HSE06 run on BaInP (space group P4/nmm), (100)-oriented surface, 11.3 Å thick film finished: electron work function = 3.30 eV
PBEsol run on Mn₂Co (space group I4₁/amd), (001)-oriented surface, 10.4 Å thick film (remark: not the ground state; doubtful) finished: ⟨dNN⟩ = 2.421 Å, separation of the film's two opposite outermost atomic planes = 8.715 Å, smallest interatomic separation = 2.405 Å
r²SCAN run on Li2InSbSe4 (space group I-4m2), (100) surface, 11.1 Å film finished: surface energy σ = 0.17 J/m2
HSE06 run on MAX-phase V₂GaC, (101̄0)-oriented surface, 5.0 Å thick film finished: density of states within about 0.2 eV of the Fermi energy = 0.392 states/eV per atom
HSE06 run on Ta₃Ag₂, slab cut parallel to the (110) plane, around 7 angstroms thick, outermost silver swapped out for copper finished: calculated band gap Eg = 0.00 eV
HSE06 run on Sr₃MgIn₂ (space group P4/mmm) finished: calculated band gap Eg = 0.00 eV
r²SCAN run on NbRuCoNi (space group Pmmm), neutral Nb vacancy, 32-atom supercell, elemental reference states (remark: doubtful) finished: E_form = 3.74 eV
r²SCAN run on CaPd₂GeP (space group Fmm2) finished: density of states within about 0.4 eV of the Fermi energy = 0.435 states/eV per atom
PBEsol run on CdHg₄S₂Se₃ (space group Cm) finished: ΔH_mix relative to Cd₅S₂Se₃ (Cm) and Hg₅S₂Se₃ (Cm) = -3.023 meV atom⁻¹
GAM run on AgSn₅ (space group Cmmm), (100)-oriented surface, 10.0 Å thick film finished: electron work function = 3.93 eV
HSE06 run on EuHg (space group Pm3̄m), (110)-oriented surface, 8.1 Å thick film (remark: doubtful: it includes the strain energy of another functional's geometry) finished: surface energy σ = 0.57 J/m2
LDA run on SiGe₂N₄ (space group P2₁/m), In-on-Ge substitution (site 2 of 2), on 1 of 8 sublattice sites (remark: doubtful: the moment doesn't fit the electron count, so bands are partly filled on this k-mesh) finished: M_tot per cell = 0.829 Bohr magnetons, highest spin moment of any atom = 0.090 Bohr magnetons